Calculated properties

CoFe₂Ni₃ (P1, #1) was studied in DFT-r2SCAN, where its DOS within ~0.4 eV of EF equals 0.747 states/eV per atom, its spin polarization P close to the Fermi level equals -64.14 % and its maximum site-projected spin moment equals 2.981 μ_B.